compound; case; functional; remark; result
near-interface H_i at the GaN(0001)/Al₂SiO₅ interface; 2.5 Å into the amorphous Al2SiO5 from interface 1, the Ga face, (0001), of GaN against Al2SiO5, bonded to 1 O at charge +1, bonded to 1 Al + 1 Si at charge -1; r²SCAN; "one site in one model; one charge is only metastable; the same calculation in HSE06 missed its lab check"; E_t − E_v (+1/0), GaN 4.49 eV
N substituting for O near the interface of Al₂O₃ on GaN(0001); 2.7 Å into the amorphous Al2O3 from interface 1, the Ga face, (0001), of GaN against Al2O3, at a site bonded to 3 Al; TASK; "one site in one model; one charge is only metastable; the glass itself may hold the carrier; includes a wider rearrangement of the stack; not converged with the cell's size; the same calculation in HSE06 missed its lab check"; E_t − E_v (+1/0), GaN -0.49 eV
near-interface Ga dangling bond (N3 backbonds) + SH, Si₃N₄ on polar GaN; 0.6 Å into the GaN from interface 1, the Ga face, (0001), of GaN against Si3N4; HISS; "one site in one model; a metastable level in HSE06; the glass itself may hold the carrier; a lower structure may be missing; the passivant also bonds to other atoms; a nearby site is lower; a lower state of another sort isn't counted; the defect moves or rebonds away from this site; the carrier is trapped on other atoms nearby; its depth differs with its charge; the same calculation in HSE06 missed its lab check"; E_t − E_v (+1/0), GaN 0.83 eV
V_Ga near the interface of SiO₂ on polar GaN surfaces; 3.9 Å into the GaN from interface 2, the N face, (000-1), of GaN against SiO2, at a site bonded to 4 N; TASK; "one site in one model; not converged with the cell's size; an unsure charge correction; the same calculation in HSE06 missed its lab check"; E_t − E_v (-2/-3), GaN 1.39 eV